Q: What does MACE-MPA-0 (machine-learned potential) give for monoclinic Ca₂Pd₂Bi (space group C2/c, monoclinic)?
A: The average volume per atom is 24.0 A^3/atom.

Q: What does PET-OMAD-S+D3(BJ) (machine-learned potential) give for BaGaAlS4 (space group P4/nbm)?
A: The average volume per atom is 23.8 A^3/atom.

Q: What does r2SCAN give for orthorhombic ordered Hf₁.₂₅Zr₀.₇₅N₂O (space group Imm2, orthorhombic)?
A: The average volume per atom is 17.5 A^3/atom.

Task: estimate the PET-MAD-S 1.6 (machine-learned potential) result for orthorhombic AgHS (space group Ama2, orthorhombic).
Answer: average volume per atom 17.9 A^3/atom

Task: estimate the PBEsol result for monoclinic Hf₅Te₈ (space group C2/m, monoclinic).
Answer: average volume per atom 27.3 A^3/atom

Task: estimate the PET-MAD-S 1.6 (machine-learned potential) result for hexagonal HfIrIn (space group P-62m, hexagonal).
Answer: average volume per atom 18.4 A^3/atom

Q: What does PBEsol give for Sc3RuCoAl2Ga2 (space group Pm)?
A: The average volume per atom is 16.2 A^3/atom.

Task: estimate the PBEsol result for monoclinic ordered Ta₀.₇₅Nb₀.₂₅PtSi (space group Pm, monoclinic).
Answer: average volume per atom 14.9 A^3/atom

Task: estimate the SevenNet-l3i5 (machine-learned potential) result for tetragonal Ti₄VN₄ (space group I4/m, tetragonal).
Answer: average volume per atom 10.4 A^3/atom

Task: estimate the PBEsol result for orthorhombic SrCaIrPtSn₄ (space group Amm2, orthorhombic).
Answer: average volume per atom 23.0 A^3/atom

Task: estimate the r2SCAN result for Sc5Ru (space group P-1).
Answer: average volume per atom 22.2 A^3/atom

Task: estimate the r2SCAN result for orthorhombic AgAl₃ (space group Pmmn, orthorhombic).
Answer: average volume per atom 16.1 A^3/atom